First-principles data

amorphous SiOCN (hydrogen content 11 at.%, cell composition Si₄₀O₄₀N₁₈C₁₀H₁₄), reaction Si-N + CH3OH → Si-OCH3 + H-N of one molecule with one Si-N bond, at one 1.74 Å bond picked for a low transition state, with the attacked Si bonded to 1 O and 3 N, and the leaving N to 3 Si at angles of 110° and 115° to the bond, in the product; r2SCAN+rVV10 (remark: the glass is a bond-switching model; the attacked bond doesn't fully break); d(Si–N) between the attacked and leaving atoms 1.93 Å; Si(attacked)–O(molecule) distance 1.75 Å; r(O_mol···H_transferred) 1.84 Å; r(leaving N···transferred H) 1.03 Å
amorphous SiBCN (hydrogen content 8 at.%, cell composition Si₂₈B₂₄N₅₄C₈H₁₀), reaction Si-N + CH3OH → Si-OCH3 + H-N of one molecule with one Si-N bond, in the reaction product formed at one typical 1.75 Å bond, where the attacked Si had 4 N ligands and the departing N bound 3 Si at 99° and 125° to that bond; r2SCAN+rVV10 (remark: the glass is a bond-switching model; other bonds change too; the attacked bond doesn't fully break); d(Si–N) between the attacked and leaving atoms 1.80 Å; Si(attacked)–O(molecule) distance 2.26 Å; r(O_mol···H_transferred) 2.16 Å; r(leaving N···transferred H) 1.04 Å